{"formula": "Mn₂O₁₁Si₄", "sg": "P1̄, No. 2", "xc": "r2SCAN+U", "Si–O nearest-neighbor distance [angstrom]": 1.59, "Mn–O nearest-neighbor distance [angstrom]": 1.80}
{"formula": "Br₆Na₃Tm", "sg": "C2, No. 5", "xc": "r2SCAN+rVV10", "Tm–Br nearest-neighbor distance [angstrom]": 2.75, "Na–Br nearest-neighbor distance [angstrom]": 2.91}
{"formula": "O₂Rb₂SSn", "sg": "Cmcm, No. 63", "xc": "r2SCAN meta-GGA", "Sn–O nearest-neighbor distance [angstrom]": 2.06, "Sn–S nearest-neighbor distance [angstrom]": 2.37, "Rb–O nearest-neighbor distance [angstrom]": 2.97}
{"formula": "Br₄Rb₂V", "sg": "I4/mmm, No. 139", "xc": "r2SCAN+U+rVV10", "V–Br nearest-neighbor distance [angstrom]": 2.63, "Rb–Br nearest-neighbor distance [angstrom]": 3.37}
{"formula": "Ba₃PtSr", "sg": "C2/m, No. 12", "xc": "r2SCAN+rVV10", "Sr–Pt nearest-neighbor distance [angstrom]": 3.02, "Ba–Pt nearest-neighbor distance [angstrom]": 3.06}
{"formula": "Mg30FeVO32", "sg": "P4/mmm", "xc": "r2SCAN+U", "Mg–O nearest-neighbor distance [angstrom]": 2.06, "Fe–O nearest-neighbor distance [angstrom]": 2.11, "V–O nearest-neighbor distance [angstrom]": 2.14}
{"formula": "Rh4PtB2", "sg": "Ima2", "xc": "r2SCAN meta-GGA", "Rh–B nearest-neighbor distance [angstrom]": 2.06, "Pt–B nearest-neighbor distance [angstrom]": 2.18}
{"formula": "Ba2PuZrO6", "sg": "Fm-3m", "xc": "r2SCAN+U", "Zr–O nearest-neighbor distance [angstrom]": 2.10, "Pu–O nearest-neighbor distance [angstrom]": 2.21, "Ba–O nearest-neighbor distance [angstrom]": 3.05}
{"formula": "I₁₂NbRb₆", "sg": "R3̄, No. 148", "xc": "r2SCAN+rVV10", "Nb–I nearest-neighbor distance [angstrom]": 2.78, "Rb–I nearest-neighbor distance [angstrom]": 3.55}
{"formula": "Al₃GaLi₄O₈", "sg": "R3̄m, No. 166", "xc": "r2SCAN meta-GGA", "Al–O nearest-neighbor distance [angstrom]": 1.91, "Ga–O nearest-neighbor distance [angstrom]": 1.97, "Li–O nearest-neighbor distance [angstrom]": 2.08}
{"formula": "Al₁₄Ru", "sg": "P4₂/mnm, No. 136", "xc": "r2SCAN meta-GGA", "nearest-neighbour Al–Al distance [angstrom]": 2.52, "Ru–Al nearest-neighbor distance [angstrom]": 2.60}
{"formula": "As₄GeRh₁₀", "sg": "R3̄m, No. 166", "xc": "r2SCAN meta-GGA", "Rh–As nearest-neighbor distance [angstrom]": 2.43, "Rh–Ge nearest-neighbor distance [angstrom]": 2.47}
{"formula": "Co₃Ga₄", "sg": "R3̄m, No. 166", "xc": "r2SCAN meta-GGA", "Co–Ga nearest-neighbor distance [angstrom]": 2.40}
{"formula": "AlCuMg₃RhY₃", "sg": "P6̄, No. 174", "xc": "r2SCAN meta-GGA", "Mg–Cu nearest-neighbor distance [angstrom]": 2.68, "Y–Rh nearest-neighbor distance [angstrom]": 2.87, "Mg–Al nearest-neighbor distance [angstrom]": 2.95}
{"formula": "Cl₆Tl₂U", "sg": "P2₁/c, No. 14", "xc": "r2SCAN+U", "U–Cl nearest-neighbor distance [angstrom]": 2.63, "Tl–Cl nearest-neighbor distance [angstrom]": 3.22}
{"formula": "C₈H₈Cl₄N₄Pt", "sg": "Cmce, No. 64", "xc": "r2SCAN+rVV10", "C–H nearest-neighbor distance [angstrom]": 1.08, "C–N nearest-neighbor distance [angstrom]": 1.33, "Pt–N nearest-neighbor distance [angstrom]": 2.04, "Pt–Cl nearest-neighbor distance [angstrom]": 2.33}
{"formula": "Se₆SnTl₂U₂", "sg": "C2/m, No. 12", "xc": "r2SCAN+rVV10", "U–Se nearest-neighbor distance [angstrom]": 2.82, "Sn–Se nearest-neighbor distance [angstrom]": 3.00, "Tl–Se nearest-neighbor distance [angstrom]": 3.26}
{"formula": "C₇H₉FO₂", "sg": "C2/c, No. 15", "xc": "r2SCAN+rVV10", "C–H nearest-neighbor distance [angstrom]": 1.08, "C–O nearest-neighbor distance [angstrom]": 1.22, "C–F nearest-neighbor distance [angstrom]": 1.40}
{"formula": "BaGa₂Pt₂", "sg": "Fddd, No. 70", "xc": "r2SCAN meta-GGA", "Pt–Ga nearest-neighbor distance [angstrom]": 2.46, "Ba–Pt nearest-neighbor distance [angstrom]": 3.30}
{"formula": "RhRuScSi₂", "sg": "I4̄m2, No. 119", "xc": "r2SCAN meta-GGA", "Rh–Si nearest-neighbor distance [angstrom]": 2.35, "Ru–Si nearest-neighbor distance [angstrom]": 2.35, "Sc–Si nearest-neighbor distance [angstrom]": 3.09}
{"formula": "LaOsSi", "sg": "P4/nmm, No. 129", "xc": "r2SCAN meta-GGA", "Os–Si nearest-neighbor distance [angstrom]": 2.43, "La–Os nearest-neighbor distance [angstrom]": 3.11}
{"formula": "Zr21S8", "sg": "I4/m", "xc": "r2SCAN meta-GGA", "Zr–S nearest-neighbor distance [angstrom]": 2.60}
{"formula": "HfNbRh6", "sg": "P4/mmm", "xc": "r2SCAN meta-GGA", "nearest-neighbour Rh–Rh distance [angstrom]": 2.71, "Nb–Rh nearest-neighbor distance [angstrom]": 2.73, "Hf–Rh nearest-neighbor distance [angstrom]": 2.75}
{"formula": "BaGe₂LaZn₂", "sg": "P3̄m1, No. 164", "xc": "r2SCAN meta-GGA", "Zn–Ge nearest-neighbor distance [angstrom]": 2.50, "La–Zn nearest-neighbor distance [angstrom]": 3.25, "Ba–Ge nearest-neighbor distance [angstrom]": 3.55}